crystal; symmetry; case; theory; remark; result
gaseous SnO(OH); -; name: hydroxooxotin; G0W0@ωB97X-D3(BJ)//ωB97X-D3(BJ); not checked against measurements; "binding energy of occupied level 13 counted down from the HOMO, degenerate levels counted once 29.5 eV; binding energy of occupied level 14 counted down from the HOMO, degenerate levels counted once 30.3 eV"
ZnTe; F-43m, No. 216; zinc-site bismuth (Bi_{Zn}), ground-state configuration in each charge state; r2SCAN; not checked against measurements; "relaxation volume for q = +1, E_F at the VBM 32.7 Å³; defect relaxation volume in charge state +1 at E_F = E_CBM 48.8 Å³; ∂E^f/∂ε_biax, (001) plane, tensile ε > 0, q = +1, E_F = VBM -93 meV/%; slope of defect formation energy vs. tensile strain, uniaxial stress along [110], charge +1, Fermi level at the valence band edge -46 meV/%"
monoclinic HfO2(010) film contacted on both sides by Mo(110); -; "added O atom (bonded to 2 Hf at 2.10 to 2.29 Å and 3 Mo at 2.19 to 2.27 Å; 1.5 Å outside the electrode's outer plane) at interstitial O (1.5 Å outside the electrode's outer plane) in a stack"; r²SCAN ΔSCF; "atoms' shifts narrowly missed their lab check; one small model of the interface; the oxide's binding energies are probably too high"; O 1s BE (vs. E_F, calibrated to one measured line) 531.37 eV
amorphous InZnO_x (In/Zn = 1/1); -; "Zn atom (neighbours O at 1.93, 1.94 and 1.97 Å; H at 1.67 Å; nearest metal Zn at 2.72 Å; 1.67 Å from the defect) at an O vacancy holding two H (charge 0; as two H on metals; the missing O was bonded to 3 In; nearest metals In at 1.9 Å, In at 2.3 Å, In at 2.4 Å, Zn at 3.2 Å and Zn at 3.3 Å)"; r2SCAN; "such values missed their lab check; a learned potential made the glass; includes a lasting rearrangement of the glass"; "nuclear quadrupole coupling constant C_Q of ⁶⁷Zn -10.1 MHz; η (EFG) 0.60"
gas-phase ion-pair formation e⁻ + As(SMe)3 → As(SMe)2⁺ + SMe⁻ + e⁻; -; -; ωB97M-V//ωB97X-D3(BJ); not checked against measurements; thermochemical threshold at 0 K 7.44 eV
Ta substituting for Ru in amorphous Ru50Ta50; -; mean of the per-site values; RPBE on r²SCAN geometries; "the same calculation in r2SCAN missed its lab check; a learned potential made the glass; only 1 site gave a value; sites were chosen for an easy hop of the host's atom"; E_a(vacancy hop) − E_a(Ru self-hop), from barrier difference minus vacancy binding -0.27 eV
Ir(111), with a quarter layer of O in fcc hollows (2×2); -; "surface Ir atom (bonded to O and 9 Ir, and to Ti of the adsorbate; 1.2 Å below the adsorbate-free surface's top heavy atom; one of 2 alike) beside reacted TiI4 (split into I3Ti (on Ir and O) and I (on Ir)), coverage 0.98 per nm²"; r²SCAN+rVV10; other products may be lower; "Ir-O bond distance 2.07 Å; length of the shortest iridium–iridium bond 2.68 Å; length of the longest iridium–iridium bond 2.80 Å; Ir–Ti bond length to the adsorbate 2.64 Å"
the aqueous cleavage of the Si-O bond of Si(OH)F2-OSiH3 (a cluster model of SiO2) by HF with H3PO4; -; 3 further explicit waters, etchant at 1 mol/L, its parts already together, associative path; ωB97M-V/SMD//B3LYP-D4; this method missed its lab check; "G(TS2) − G(separated reactants) for H transfer at 25 °C 41.6 kJ/mol; relative Gibbs energy of the adduct INT2 (25 °C, separated reactants as zero) 35.4 kJ/mol"
Cu_i point defect near the interface of a-HfO2 on a-In3GaZn2O8; -; a-In3GaZn2O8, distance to interface 2 = 0.5 Å, q = +3: bonds to 4 O + 1 Zn, q = +1: bonds to 2 O + 1 Zn; HSE06; "one site in one model; shallow levels aren't counted; includes a wider rearrangement of the stack"; "q(E_F = E_VBM), a-In3GaZn2O8 3 e; stable defect charge for the Fermi level at the bottom of the conduction band of amorphous In3GaZn2O8 2 e"
beta-Si3N4; -; hydrogen–carbon defect pair (H_{i}–C_{N}), 3-coordinate N site, mean N–Si bond length 1.74 Å, spin-only moments 1 μB (charge -1) and 0 μB (charge -2), charge -2 in a higher-lying local minimum; HSE06; "one charge is never the lowest (negative U); the pair isn't bound at some charges; such values missed their lab check"; emission FWHM at 0 K for hole capture in charge state -2 0.78 eV
dissociation of adsorbed SiHCl3 into adsorbed SiCl3 and H on the Br-covered, Si-terminated Mo3Si(110) surface (7.4 Br nm⁻²); -; surface cell area 1.35 nm²; rev-vdW-DF2; "this method missed its lab check on clean surfaces' barriers; the layer rearranges into a higher form than its reference, and a lower one may exist; DFT didn't follow the whole path; it binds differently on the clean surface; the clean surface's value is doubtful"; transition-state destabilisation relative to the clean surface, both energies referenced to the gas (positive = less stable) 1.49 eV
slab of Si(110) whose top-layer atoms are each capped with one H; -; etch step (*Si)(*SiH)2SiBr + HCl(g) → (*Si)(*SiH)SiBrCl + *SiH2 (HCl breaking the Si-Si chain bond), 1.25 nm² surface cell; RPBE//r²SCAN+rVV10; not checked against measurements; "binding energy of the reactant to the surface (negative if bound) -0.01 eV; energy change on forming the product from the separated reactants 1.64 eV"
dangling bond on an N atom bonded to three Ga, near SiO2/polar-Al0.25Ga0.75N interfaces; -; 1.0 Å into the Al0.25Ga0.75N from interface 2, the N face, (000-1), of Al0.25Ga0.75N against SiO2, total charge 0, reaction: N-H + H′2 → N-H′ + HH′; r²SCAN + harmonic transition-state theory; "one path at one site in one model; only H's modes are counted; no tunnelling; not checked against measurements"; "ratio of forward rate constants for H and D, k_f(H)/k_f(D), at 125 °C 1.9; ratio of forward rate constants for H and D, k_f(H)/k_f(D), at 400 °C 2.1; KIE (k_H/k_D) of the reverse reaction at 125 °C 1.9; KIE (k_H/k_D) of the reverse reaction at 400 °C 2.1"
amorphous InZnO_x (In/Zn = 1/2); -; "In atom (bonded to 6 O; 3.15 Å from the defect) at interstitial H (charge +1; as a hydroxyl; nearest metals Zn at 2.2 Å, Zn at 2.5 Å, In at 2.6 Å, In at 2.6 Å and In at 2.8 Å)"; HSE06 on r²SCAN geometries; "such values missed their lab check, which had only other elements; a learned potential made the glass"; C_Q (e²qQ/h) of ¹¹⁵In 132 MHz
HfZrO4; Pc; Fe on Hf's site, net spin 6 μB at charge 0 and 5 μB at charge -1; HSE06; "the same atoms are lower as another defect; the spin is unsure"; "(0/-) CTL above the VBM 0.86 eV; (0/-) CTL below the CBM 4.76 eV"
initially bare GaAs(110), then modified (added Cl: 3.0 per nm²); -; recoil ejection of As from the surface, kick along the outward normal to the As atom, which has 2 As-Ga and 1 As-As bonds to the surface and lies 0.50 Å below the highest atom, 1.35 nm² cell at 0 K; r2SCAN; -; "mean arsenic-gallium bond length to the surface before the kick 2.58 Å; length of its As-As bond to the surface (before the kick) 2.51 Å; q_Bader of the kicked As (before the kick) -0.25 e; average net atomic charge (Bader) per As atom bonded to it before the recoil is applied -0.53 e; average net atomic charge (Bader) per Ga atom bonded to it before the recoil is applied 0.72 e"